Task: estimate the r2SCAN result for an extra Ir atom in amorphous HfSiO4 (charge +1, mean over cells) (remark: a learned potential made the glass).
Answer: strain energy of the glass in the initial state of migration 1.99 eV

Q: What does PBEsol give for Mg at the coincidence interface of Rh(111) with Si-terminated 3C-SiC(111) (one solute atom per 0.75 nm², matched at 4:3 surface cells, rotated by 30°, SiC strained by 0.7% and 0.7%) (remark: not checked against measurements; an idealized interface, with no sites tried inside the SiC)?
A: The E_seg,min (from a bulk Rh substitutional site, negative if bound) is -0.31 eV.